At the r²SCAN level, oxygen-vacancy–hydrogen complex near the interface of an amorphous La₂O₃ film on amorphous SiO₂ (depth in a-SiO₂ = 6.0 Å, relative to interface 1) (remark: one site in one model; the passivant doesn't stay bonded at the defect; includes a wider rearrangement of the stack; its depth differs with its charge; the same calculation in HSE06 missed its lab check) shows an ε(+3/+1) − E_VBM, a-La₂O₃ of 0.97 eV.